According to HSE06 hybrid DFT, the tetragonal MoRh4Pt4(100) surface [I4/mmm] (12.2 Å thin film) has a computed VBM–CBM gap of 0.00 eV.
According to HSE12s+SOC, the cubic LaRhSi(001) surface [P213] (9.5 Å thin film) has a computed VBM–CBM gap of 0.00 eV. Measurements on bulk LaRhSi (cubic, P213) find a band gap of 0 eV (a metal, no gap).